Computed values

| crystal | symmetry | functional | result |
|---|---|---|---|
| Zn2HgSeTe2 | Cm | HSE06 | average nearest-neighbor distance at the 4-coordinate Zn site 2.603 Å |
| Ni3SnN | Pm-3m | HSEsol | density of states N(E) averaged over approximately EF ± 0.4 eV 0.338 states/eV per atom; highest Gamma-point phonon wavenumber of the calculated cell 588.0 cm⁻¹ |